DFT results

| Compound | Space group | Functional | Transverse elastic wave velocity in the polycrystal [km/s] | Debye temperature (elastic) [K] |
|---|---|---|---|---|
| ordered Hg0.5Zn0.5S | Cm, #8 | DFT-PBEsol | 1.948 | 232.5 |